Calculated properties

Q: What does r2SCAN+rVV10 on rescaled rev-vdW-DF2 geometries give for outward migration of fluorine at the Ni/Si-terminated (111) surface of NiSi (in the b < a < c setting, the most weakly bound of 4 F adatoms per cell (5.2 nm⁻²), from its most stable site up to 2.15 Å beneath the surface to its most stable site on the surface, the others remaining adsorbed) (remark: not checked against measurements; metastable, as a structure with another adatom moved lies lower; a whole plane shifted sideways, so it may depend on the slab's size; the saddle leads to a state with another adatom moved)?
A: The overall barrier height excluding zero-point energy is 0.36 eV.

Q: What does RPBE on rescaled r2SCAN geometries give for a free-standing 1.12 nm thick (111) film of OsAl [Pm-3m] (13 atomic layers, both faces Al-terminated, 300 K, current along [10-1]) (remark: not checked against measurements)?
A: The ballistic conductance normalised to width is 11.2 G₀/nm, the conductance per unit cross-section in the ballistic limit is 0.765 ×10¹⁵ S/m², the (G_bal/A)/(G_bal/A)_bulk is 0.574 and the ratio of electrical conductivity to that of the bulk for a common constant relaxation time is 0.288.

Task: estimate the PBEsol on HSE06 geometries result for Ti on Hf's site next to Y on Hf's site in monoclinic HfO2 [P21/c] (charge 0, spin 1/2, about C1 symmetry, nucleus: Hf with 7 O at 2.01 to 2.28 Å, 2.16 Å from the atom with the most spin) (remark: a lower, rearranged state exists).
Answer: net unpaired spin inside the atomic Voronoi polyhedron -0.004 electrons

Task: estimate the RPBE result for Ta self-diffusion along the Σ3 (112)[1-10] symmetric tilt grain boundary in bcc Ta (remark: the same calculation in r2SCAN missed its lab check).
Answer: diffusion barrier of the Ta vacancy along [1-10] 0.69 eV, diffusion barrier of the Ta vacancy along [11-1] 0.37 eV, Ta SIA migration energy along [1-10] 1.17 eV and Ta SIA migration energy along [11-1] 0.00 eV

Q: What does optB86b-vdW on r2SCAN geometries give for vacancy-assisted Cr migration in TiSi [Pnma, no. 62] (on the Ti site, paired with a V_Ti, axes b < c < a) (remark: not checked against measurements; activation energies built on it missed their lab check)?
A: The E_m along [010] is 3.10 eV, the upper bound on the 3D migration barrier is 3.58 eV and the E_saddle,max (solute hops) − E_min (solute–vacancy pair) is 2.70 eV.

Task: estimate the PBEsol on r2SCAN geometries result for Re solute in RuSi [Pm-3m, no. 221] (Δμ_i ≤ 0 and vacancy E_f ≥ 0 as the only bounds on the rich limits, no limits from other compounds) (remark: the same calculation in r2SCAN missed its lab check; may not be converged with the cell's size; this route is in doubt).
Answer: equilibrium activation energy Q for diffusion via Si vacancies in the Ru-rich limit, measured from its lowest-energy site 4.65 eV and Q (V_Si mechanism, equilibrium, Si-rich, from the most stable site) 7.41 eV

Q: What does DLPNO-CCSD(T)/CBS//B3LYP-D4 plus ωB97M-V/SMD solvation give for the water-induced splitting of the Si–N linkage of Si(NH2)2(OH)-NHSiH3 (a molecular model of silicon nitride) in aqueous media (neat H₂O, associative path, 2 added explicit H₂O) (remark: this method missed its lab check)?
A: The ΔG‡ of TS4 (Si–N bond scission) measured from the separated reactants at 25 °C is 41.7 kJ mol⁻¹ and the Gibbs free energy change from the separated reactants to the product complex at 25 °C is -27.2 kJ mol⁻¹.

Task: estimate the rev-vdW-DF2 result for the band of the torsion of OH bonded to Si (the 3rd highest in wavenumber of 3 such; one mode per cell) at the reacting site after the step O-Mo(NMe2)3* → O-MoH(NMe2)2* + MeN=CH2 (earlier: Mo(NMe2)4 binds at O-H and loses NMe2 as HNMe2) on α-cristobalite SiO2(101) surface with 4.9 single silanol groups per nm² (supercell cross-section 1.6 nm²) (remark: such values missed their lab check in r2SCAN+rVV10; the product may have lower forms).
Answer: harmonic frequency 493 cm-1

Task: estimate the LAK on r2SCAN geometries result for an O atom (bonded to 1 In and 2 Ga; 3.27 Å from the defect) at an O vacancy holding two H (charge 0; as two H on metals; the missing O was bonded to 3 Ga; nearest metals Ga at 1.9 Å, Ga at 2.3 Å, Ga at 2.4 Å, Ga at 2.9 Å and Ga at 3.0 Å) in amorphous In-Ga oxide (In:Ga = 1:2) (remark: such values missed their lab check; a learned potential made the glass).
Answer: C_Q(¹⁷O) -4.80 MHz

Q: What does HSE06 give for Si on B's site next to a vacancy of N in BN [F-43m] (charge +1, spin 1/2, about Cs symmetry, nucleus: N with 4 B at 1.55 to 1.57 Å, 1.55 Å from the atom with the most spin, mean of 2 alike)?
A: The ¹⁴N principal hyperfine coupling constant (smallest in magnitude) is 5.79 MHz, the ¹⁴N HFC principal value A_ii (second largest in magnitude) is 5.82 MHz, the ¹⁴N hyperfine A-tensor eigenvalue with the largest absolute value is 10.0 MHz and the core spin-polarisation contribution to the ¹⁴N Fermi contact term is -0.85 MHz.

Q: What does r2SCAN give for an O atom (bonded to 2 In and 2 Ga; 3.24 Å from the defect) at an O vacancy (charge 0; the missing O was bonded to 1 In, 1 Ga and 1 Zn; nearest metals Ga at 1.6 Å, Zn at 1.6 Å, In at 1.9 Å, Ga at 3.5 Å and Ga at 3.6 Å) in a-InGaZnO4 model prepared by cooling at 3 K/ps (remark: not checked against measurements; a learned potential made the glass; with the core hole its sign may differ)?
A: The O 1s BE shift (initial state only) vs. mean O BE of the defect-free film is 0.49 eV and the ΔE_B(O 1s, initial state) with respect to the same site in the defect-free cell is 0.06 eV.

Task: estimate the r2SCAN+rVV10 result for a c-ZrO2 (111) slab in vacuum (Fm-3m, 5 cation layers) (with 1 adsorbed HF per face in a 45 Å² surface unit cell) (remark: not checked against measurements; the film left that phase as it relaxed, and what it became depends on the search).
Answer: average bond length in cation layer 1 from the surface (averaged over both surfaces) 2.136 angstrom, average bond length in cation layer 2 from the surface (averaged over both surfaces) 2.158 angstrom and average bond length in cation layer 3 from the surface (averaged over both surfaces) 2.162 angstrom

Q: What does PBEsol on HSE06 geometries give for an O vacancy (charge 0; 4.2 Å into the amorphous ZrO2 from the interface; nearest its centre are Zr at 1.8 Å, Zr at 1.9 Å and O at 1.9 Å) in a stack of amorphous ZrO2 on an amorphous Al2O3 substrate (remark: atoms' shifts narrowly missed their lab check; one small model of the interface; includes a wider rearrangement of the stack)?
A: The initial-state contribution to the defect-induced O 1s binding-energy shift of an atom 2.9 Å from the defect's center is -0.03 eV, the initial-state contribution to the defect-induced O 1s binding-energy shift of an atom 3.0 Å from the defect's center is -0.11 eV, the initial-state contribution to the defect-induced Zr 3d binding-energy shift of an atom 3.0 Å from the defect's center is -0.31 eV, the initial-state contribution to the defect-induced O 1s binding-energy shift of an atom 3.1 Å from the defect's center is -0.16 eV, the defect-induced initial-state O 1s binding-energy shift for one atom 3.2 Å from the defect center (lower-valued of 2 site types at that distance) is -0.20 eV and the defect-induced initial-state O 1s binding-energy shift for one atom 3.2 Å from the defect center (higher-valued of 2 site types at that distance) is -0.05 eV.

Task: estimate the harmonic transition-state theory on optB88-vdW//rev-vdW-DF2 result for CH2C* → CH2* + C* on Si-terminated tetragonal MoSi2(112) (remark: the same calculation in rev-vdW-DF2 missed its lab check on barriers; the surface itself rearranges; the saddle has no imaginary mode on a rigid slab).
Answer: log10 of the forward rate constant in s⁻¹ at 200 °C -0.2, log10 of the forward rate constant in s⁻¹ at 300 °C 2.2, log10 of the forward rate constant in s⁻¹ at 400 °C 3.8 and log10 of the backward rate constant in site⁻¹ s⁻¹ at 300 °C and unit coverages 8.5

Task: estimate the HSE06 result for substitutional Ag in C [Fd-3m, no. 227] (charge +2, spin 1/2, about C3v symmetry, nucleus: C with 3 C at 1.49 Å and 1 Ag at 1.89 Å, with the most spin).
Answer: principal ¹³C hyperfine coupling constant of smallest magnitude 14.9 MHz, intermediate-magnitude principal value of the ¹³C hyperfine tensor 14.9 MHz, largest-magnitude principal value of the ¹³C hyperfine tensor 193 MHz and part of the ¹³C hyperfine constant a_iso due to core-electron spin polarization -72.1 MHz

Q: What does r2SCAN give for a Zn atom (bonded to 4 O; 3.07 Å from the defect) at an O vacancy holding one H (charge +1; as H on metal; the missing O was bonded to 1 Ga and 3 Zn; nearest metals Ga at 1.8 Å, Zn at 2.0 Å, Zn at 2.3 Å, Zn at 3.1 Å and Ga at 3.4 Å) in non-crystalline Ga-Zn oxide of metal composition Ga:Zn = 1:2 (remark: such values missed their lab check; a learned potential made the glass; includes a lasting rearrangement of the glass)?
A: The C_Q(⁶⁷Zn) is 11.7 MHz and the η_Q is 0.71.

Task: estimate the RPBE result for S grain-boundary diffusion in the (11-24)[1-100] symmetric tilt GB of HCP Ru (remark: the same calculation in r2SCAN missed its lab check; may depend on the cell's width).
Answer: energy barrier for migration along [22-4-3] of the pair formed by S on a Ru site and a Ru vacancy 1.46 eV

Q: What does r2SCAN molecular dynamics give for the recoil ejection of TiCl from the surface of initially bare TiN(100), then modified (N replaced by 3 Cl: 2.8 per nm²) (kick along the outward normal to the group TiCl as a whole with ligands that it shared with its neighbours, which has 1 Ti-N, 3 Ti-Cl and 1 Cl-Ti bonds to the surface and whose Ti lies 0.48 Å below the highest atom, 0.71 nm² cell at 0 K, one trajectory after a recoil of 10.74 eV)?
A: The maximum atomic displacement in the slab as the TiCl clears the surface is 1.08 angstrom.

Q: What does LC-ωPBE-D3(BJ)/SMD//B3LYP-D4 give for the aqueous cleavage of the Si-O bond of Si(OH)3-OTi(OH)3 (a cluster model of a silicate of Ti) by OH⁻ (3 further explicit waters, etchant at 1 mol/L, associative path) (remark: this method missed its lab check; the metal has fewer neighbors than in many solids, so may react far more easily than its film; the metal may hold too few waters; forms with a further bridge, which can be much lower, were left out)?
A: The Gibbs free energy barrier at 25 °C (largest rise from the reactants or any preceding minimum) is 65.4 kJ mol⁻¹ and the log10 of the pseudo-first-order Eyring rate constant per bond in s⁻¹ at 25 °C and 1 mol/L etchant is 1.3.

Task: estimate the HSE06 on r2SCAN geometries result for an O atom (bonded to 4 In at 2.14 to 2.19 Å) in In-Ga-Zn oxide (amorphous, 10:1:1 metal atomic ratio) (melt-quench model no. 5, without defects) (remark: such values missed their lab check; a learned potential made the glass).
Answer: C_Q(¹⁷O) 2.56 MHz

Task: estimate the r2SCAN+rVV10 on r2SCAN geometries result for an extra Zn atom in amorphous GeO2 (charge 0, mean over cells' lowest sites) (remark: not checked against measurements; a learned potential made the glass).
Answer: E_sol vs. bulk Zn -0.51 eV and E_sol vs. isolated Zn atom -2.19 eV

Task: estimate the rev-vdW-DF2 result for the reaction Zr(N(CH3)2)3(Cp)* → Zr(cyclo[CCHCHCHCH])(N(CH3)2)3* + H* on Si-terminated ZrSi2(021) (axes c < a < b) (remark: this method missed its lab check).
Answer: E_a from the adsorbed reactant 0.52 eV and E_TS − E(gas-phase reactant) -0.85 eV

Q: What does r2SCAN give for Pt on C's site in MoC [P-6m2] (remark: not checked against measurements)?
A: The Pt impurity formation energy, referenced to bulk Pt and diamond is 6.96 eV.

Q: What does PBE0-D3(BJ)//ωB97X-D3(BJ) give for Co(acac)2 + Cl → Co(CH3C(O)CHC(CH2)O)(acac) + HCl in the gas phase (acac: acetylacetonate) (remark: the same calculation in ωB97M-V missed its lab check on transition metals' reaction enthalpies)?
A: The enthalpy change from reactants to products at 298 K is -45.5 kJ mol⁻¹.

Task: estimate the rev-vdW-DF2 result for the band of the O-H stretch of OH bonded to Si (one mode per cell) at the reacting site after the step O-H* + O-MoO2Cl* → (O)2MoO2* + HCl (earlier: MoO2Cl2 binds at O-H and loses Cl as HCl) on OH/H-terminated Si(100)-(2×1) (one of each per dimer, all OH on the same side of the dimer row) (supercell cross-section 1.2 nm²) (remark: the product may have lower forms).
Answer: harmonic frequency 3665 cm-1

Task: estimate the PBEsol on r2SCAN geometries result for K migration by the vacancy mechanism in TiAl3 [I4/mmm] (on Al's site, paired with a vacancy of Al) (remark: not checked against measurements).
Answer: solute–vacancy binding energy (positive = attractive) 0.90 eV

Q: What does HISS give for a regular Si atom (as a self-trapping site) near the interface of SiO2 on Si(001) (model 3) (z = 4.1 Å into a-SiO2 (z = 0 at interface 2), bonding neighbors: 4 O) (remark: one site in one model; shallow levels aren't counted)?
A: The thermodynamically stable charge state across the entire band gap of Si is 0.00 e.

Q: What does ωB97M-V//ωB97X-D3(BJ) give for the product complex of the gas-phase reaction CoCp2 + SiF(OSiH3)3 → CoCpF + Si(OSiH3)3(cyclo[CHCHCHCHCH]) (doublet; second reactant: a molecular model of a fluoride; surface modeled: silica) (remark: not checked against measurements)?
A: The enthalpy change from the free reactants at 298 K is 130.4 kJ mol⁻¹.

Q: What does r2SCAN on HSE06 geometries give for a Co interstitial defect in zinc-blende Si0.5Ge0.5 (an ordered alloy, charge +1, spin 1, about Td symmetry, nucleus: Co with 4 Si at 2.45 to 2.46 Å and 6 Ge at 2.80 to 2.81 Å, part of the defect and with the most spin) (remark: not checked against measurements)?
A: The quadrupolar coupling constant C_Q of ⁵⁹Co is 0.00 MHz.

Task: estimate the rev-vdW-DF2 result for Si2Cl6 on CO-precovered (3.8 nm⁻²) Ni-terminated δ-Ni2Si(100), b<a<c (cell cross-section 1.05 nm^2).
Answer: q_Bader(ads) -0.01 e, adsorbate-induced work function change -0.23 eV and maximum harmonic vibrational wavenumber of the adsorbate 587 cm-1

Task: estimate the r2SCAN result for an extra Rh atom in amorphous In2O3 (charge -1, Fermi level at mid-gap, mean over cells' lowest sites) (remark: not checked against measurements; a learned potential made the glass).
Answer: E_sol vs. bulk Rh 1.85 eV and E_sol vs. isolated Rh atom -3.56 eV

Q: What does RPBE give for N migration along the coincidence-lattice interface of Rh(111) with Si-terminated 3C-SiC(111) (4:3 lattice match, 30° rotation, strains of 0.7% and 0.7% in SiC) (remark: the same calculation in r2SCAN missed its lab check; an idealized interface)?
A: The Q = E_f + E_m along [-101] (E_f = 0 if no defect must form) is 1.58 eV, the Q = E_f + E_m along [1-21] (E_f = 0 if no defect must form) is 1.58 eV, the activation energy in the easiest direction minus the bulk value is 0.45 eV and the Q_gb,min − Q_bulk + E_seg is -0.49 eV.